At the scalar-relativistic r2SCAN level, an isolated system of one neutral arsenic atom and one neutral lead atom (lowest electronic state identified) shows an E_HOMO at R = 0.8 Å of -2.24 eV, an E_HOMO at R = 0.9 Å of -2.34 eV, an E_HOMO at R = 1 Å of -2.65 eV, an E_HOMO at R = 1.1 Å of -3.08 eV, an E_HOMO at R = 1.2 Å of -3.53 eV and an E_HOMO at R = 1.3 Å of -3.97 eV. According to GGA-PBEsol, MgO (rock salt) ((111) film clamped to the lattice of NbN, space group R-3m, pseudocubic axes a ≤ b ≤ c) (remark: not checked against measurements) has a lattice parameter along the a axis of 4.305 Å, a lattice parameter b of 4.305 Å, a lattice parameter c of 4.305 Å, a volume per f.u. of 19.91 Å³ and a maximum angular distortion of the unit cell from 90° of 2.0 °. At the GGA-PBEsol level, the asymmetric 43.2° grain boundary (5 -8 4)/(-10 -2 1) (Σ35) in fcc Rh (remark: not checked against measurements) shows a GB energy of 1.9 J/m². According to r2SCAN on PBEsol geometries, N atoms randomly occupying interstitial sites in scandium trialuminide (Al3Sc) (#221) (concentration of 5.8 per 100 host sites) has a rough proportion of the projected density of states (PDOS) at the Fermi energy due to scandium of 64 %, a rough proportion of the projected density of states (PDOS) at the Fermi energy due to aluminum of 32 % and a rough proportion of the projected density of states (PDOS) at the Fermi energy due to nitrogen of 4 %. According to r2SCAN-D4//PBE0-D3(BJ), the gas-phase reaction AlH2(hfac) → AlH2 + hfac (hfac: hexafluoroacetylacetonate) (remark: not checked against measurements) has a reaction enthalpy at 298 K of 563.8 kJ/mol. At the CCSD(T)//ωB97X-D3(BJ) level, the gas-phase dissociative ionization e⁻ + InMe2F → InMe2 + F⁺ + 2 e⁻ (remark: not checked against measurements) shows a thermochemical onset at 0 K of 22.58 eV. At the PBEsol on r2SCAN+rVV10 geometries level, Ruddlesden-Popper Sr4Ti3O10 ((001) film at 0% biaxial strain, space group Cmce, the ideal Ruddlesden-Popper cell's axes a ≤ b) (remark: this method missed its lab check; its symmetry isn't settled) shows a high-frequency dielectric constant along a of 5.75, an ε_∞ along b of 5.75 and a high-frequency relative permittivity parallel to the c axis of 5.51. According to HSE, interstitial Si in alpha-quartz SiO2 (P3221) (charge +3, spin 1/2, about C1 symmetry, nucleus: O with 3 Si at 1.71 to 1.77 Å, 1.77 Å from the atom with the most spin) (remark: this charge is never the stable one) has a smallest-magnitude principal value of the ¹⁷O hyperfine tensor of -66.4 MHz, an oxygen-17 hyperfine interaction tensor eigenvalue with the middle absolute value of -67.0 MHz, a ¹⁷O principal hyperfine coupling constant (largest in magnitude) of -97.6 MHz and an A_iso^core(¹⁷O) of 6.92 MHz. At the RPBE//rev-vdW-DF2 level, the reaction Ta(CH3)2* + H* → Ta(CH3)* + CH4* on Al-terminated Al3Ta(110) (remark: this method puts whole depositions too far uphill) shows a reaction energy E_rxn, non-interacting separate adsorbates of -0.20 eV. At the RPBE level, a C dangling bond (three Si back bonds) near the interface of SiO2 with the polar faces of 4H-SiC (0.8 Å into the 4H-SiC from interface 2, the C face, (000-1), of 4H-SiC against SiO2, total charge 0, reaction: C-H + H2O → C-OH + H2) (remark: one path at one site in one model; the reactants have a lower arrangement; not checked against measurements) shows a forward energy barrier of 5.93 eV and a total-energy change from initial to final state of 2.25 eV. At the GGA-PBEsol level, Sb_4 on monolayer h-BN (most favorable adsorption geometry found, cluster unreacted with the surface) (remark: the same calculation in r2SCAN+rVV10 missed its lab check) shows a per-atom dissociation energy of the supported cluster into isolated adatoms of 2.61 eV, an energy required to detach a single atom from the cluster onto the bare surface as an isolated adatom of 4.30 eV, an average binding energy per atom of the supported cluster, free-atom reference (positive = bound) of 2.65 eV and a binding energy relative to separate adsorbed clusters of 2 and 2 atoms (positive if bound) of 3.42 eV. At the r2SCAN+rVV10 level, a shorted FeCAP made of (001)-oriented Pca21 Hf0.5Zr0.5O2 and Mo(110) electrodes (8 cation planes thick, ordered alloy, bcc Mo strained to fit the film, abrupt single-domain model, polarization counted from cubic fluorite, with 1 O removed for each outermost cation at its top interface) (remark: not checked against measurements; such voltages were far off in lab checks, mostly with the wrong sign) shows a (φ_n^top − φ_n^bottom)/e at zero displacement field of -0.66 V. At the RPBE//rev-vdW-DF2 level, SiH2F2* dissociation to SiHF2* + H* at the (211) surface of iridium (remark: it probably has a faster way to split; the saddle is mainly another motion than the bond's breaking; the reactant is unbound in this method, so this means little; the top lies below the separated reactants or products) shows an E_TS − E_IS, with the adsorbed reactant as initial state of -0.02 eV. According to r2SCAN ΔSCF on r2SCAN+rVV10 geometries, a Cl atom (bonded to B, and to Mg of the surface; one of 3 alike) of intact adsorbed BCl3 on clean (100) surface of MgO (θ = 0.71 nm⁻²) (remark: its lab check passed, but had no case like this; a bond of the surface opens) has a Cl 2p3/2 core-electron binding energy (CEBE) from the adsorbate-free substrate's vacuum level on a scale anchored to one measured line of 203.78 eV. At the r²SCAN level, an O atom (bonded to 3 In and 1 Zn; 3.69 Å from the defect) at interstitial H (charge -1; as H on metal; nearest metals Zn at 1.8 Å, In at 2.0 Å, Zn at 2.1 Å, Ga at 3.1 Å and Ga at 3.4 Å) in a-InGaZnO4 cooled at a rate of 3 × 10¹² K/s (remark: not checked against measurements; a learned potential made the glass; usually not the lowest form at this charge; includes a lasting rearrangement of the glass; without the cell's charged background, about 0.2 eV higher per unit of positive charge; with the core hole its sign may differ) shows an initial-state ΔBE(O 1s) vs. the O mean in the defect-free film of 0.30 eV and an initial-state chemical shift of the O 1s XPS binding energy from the same atom's defect-free value of -0.14 eV. According to PBEsol ΔSCF on r2SCAN+rVV10 geometries, a C atom (bonded to 2 C, and to 3 Mo of the surface; one of 2 alike) of intact adsorbed 3-hexyne on bare Mo(110) slab (θ = 0.89 nm⁻²) (remark: not checked against measurements) has a core-level C 1s binding-energy shift (relative to C bonded to 2 C in gaseous hexyne, after adding the adsorbate-free surface's work function) of -1.11 eV.